platinum cobalt silicide PtCo3Si4 (R3) by MACE-MPA-0 (machine-learned potential) → VRH shear modulus G 78.93 GPa, isotropic Young's modulus in the Voigt–Reuss–Hill (VRH) scheme 212.4 GPa, elastic stiffness c11 337.9 GPa, elastic stiffness c12 174.8 GPa, elastic stiffness c13 166.8 GPa, elastic stiffness c33 368.6 GPa
SnO2 (tin dioxide) (C222_1) by HSEsol → theoretical E_g (direct) 3.680 eV; vs experiment: SnO2 (rutile, P42/mnm): band gap = 3.6 eV (direct, low temperature)
LiGaS2 (lithium thiogallate) (P3m1) by PBEsol → electron effective mass 0.19 m_0
C3Ge2NbSi4 (P3m1) by LDA → density of electronic states g(E) within roughly 0.2 eV on either side of the Fermi level 0.383 states/eV per atom
barium lead tin oxide Ba2PbSnO6 (Fm-3m) by RPBE → atomic volume 15.9 Å³/atom
LiHF2 (lithium bifluoride) (R-3m) by PBEsol (remark: without LO-TO splitting) → highest phonon wavenumber at q = 0 (without LO–TO splitting) 1773 cm^-1
copper cadmium zinc oxide Cu2CdZnO4 (P4/mmm) by PBE → density of electronic states g(E) within roughly 0.2 eV on either side of the Fermi level 0.517 states/eV per atom
strontium nickel oxide Sr2Ni2O5 (P4/mmm) by PBE → atomic volume 12.5 Å³/atom
InAl2GaS6 (R3) by LDA → atomic volume 18.0 Å³/atom
rubidium copper titanium nitride RbCuTiN2 (P-4m2) by PBEsol → theoretical energy band gap 0.82 eV
C2GeTi3 MAX phase, (0001)-plane biaxial strain: -1.5% by MACE-MPA-0 (machine-learned potential) → ΔE vs. the undeformed cell 7.940 meV/atom, mean in-plane normal stress in the tension-positive convention -7.065 GPa
SSeSn2, sheet by PBEsol → average two-dimensional elastic modulus E_2D 37.92 N/m
Th-Au compound ThAu (Cmcm), (001)-plane biaxial strain: +0.5% by r²SCAN+SOC → density of electronic states g(E) within roughly 0.2 eV on either side of the Fermi level 1.011 states/eV per atom, average v_F 3.214 10⁵ m/s
lanthanum iridium germanide LaIrGe (I4_1md), +1.6% [001] uniaxial strain by r²SCAN → average Poisson strain -0.723 %
indium gallium antimonide InGaSb2 (P3m1) by SevenNet-l3i5+D3(BJ) (machine-learned potential) (remark: without LO-TO splitting) → highest phonon wavenumber at q = 0 (without LO–TO splitting) 191 cm^-1
V-Cr compound VCr (Pm-3m) by PBEsol → elastic stiffness c44 34.57 GPa, VRH Poisson's ratio 0.385, polycrystalline longitudinal elastic wave velocity v_l 6.685 km s⁻¹, isotropic aggregate V_S 2.889 km s⁻¹, Debye temperature from elastic wave velocities 425.7 K
magnesium cadmium telluride MgCd2Te3 (Imm2) by PBE0@PBE → theoretical E_g (direct) 2.668 eV
Ga3AlN2As2 (Cmm2), -0.5% biaxial strain in the (001) plane by MACE-MPA-0 (machine-learned potential) (remark: doubtful: it relaxed to a cell whose proportions differ from the given one's by over 8%) → atomic volume 16.5 Å³/atom
PtCuSn2 (P-3m1), +1.6% biaxial strain in the (0001) plane by PBEsol → a-axis lattice constant 4.195 Å, lattice constant c 5.147 Å, mass per unit volume 10.50 g cm⁻³, average distance from each atom to its closest neighbor 2.657 Å, smallest first-neighbour distance of copper 2.574 Å, first-shell Cu bond distance (max.) 2.744 Å
Mo2SSe3, sheet, +2% in-plane uniaxial strain perpendicular to the shortest lattice vector by Stillinger-Weber (force field) → ΔE vs. the undeformed cell 3.748 meV/atom, in-plane uniaxial stress (+ tensile, − compressive) 1.938 N/m
indium gallium nitride In2GaN3 (P-3m1) by PET-OMAD-S (machine-learned potential) → lowest zone-center optical phonon frequency (negative if imaginary) 107.6 cm^-1
NaLaMn2O6 (P4/mmm), spins alternating (001) planes by PBEsol → largest single-site spin moment (m_max) 2.466 μB, E − E_FM (FM-initialized reference) -148.1 meV per Mn atom
InGa2AlP4 (Cm), +2% biaxial strain in the (010) plane, other dimensions held by HSE06@PBE → theoretical E_g (direct) 1.828 eV
Fe-Co-Al compound Fe2CoAl (P4/mmm) by PBEsol → formation energy from the elements -0.13 eV atom⁻¹